- CoNbO4 (C2/m), (100) surface, 11.5 Å film: PBEsol+U (remark: doubtful: the cells may differ in a second way, such as a distortion that only some of them made, so their differences needn't come from the stated change) computed band gap Eg 1.54 eV
- Sn2Cu2AgNi3 (Cmmm, no. 65), Zn_Cu center (next to 8 Ni and 4 Sn), x_Zn = 25%: DFT (PBE) a-axis lattice constant 8.648 Å, unit-cell edge length b 12.50 Å, c-axis lattice parameter 4.336 Å, average bond length at the dopant site (12 nearest neighbors) 2.779 Å, change in average atomic volume 1.146 %
- IrTiSi2 (P21/m, no. 11), (010) slab, thickness t = 4.0 Å: DFT (PBE) density of states N(E) averaged over approximately EF ± 0.2 eV 0.560 states/eV per atom
- delafossite CuLaO2 (R-3m, no. 166), Zn_Cu center, x_Zn = 12.5%: DFT (PBE) net spin magnetic moment per cell 1 μB, maximum site-projected spin moment 0.093 μB
- BiSnSbTe4 (R3m, no. 160), atomically thin sheet, 2L: rev-vdW-DF2 (remark: doubtful) EA 4.60 eV
- SnSiC2 (I-42d), (110) surface, 8.4 Å film: rev-vdW-DF2 (remark: doubtful: it includes the strain energy of another functional's geometry) surface energy σ 2.59 J m-2
- NiPtSi2 (P4mm, no. 99): revPBE (remark: doubtful: it includes the strain energy of another functional's geometry) ΔHf -0.44 eV per atom
- CuNiRu (I4mm, no. 107), (110) slab, thickness t = 5.5 Å: DFT (PBE) surface energy σ 2.22 J m-2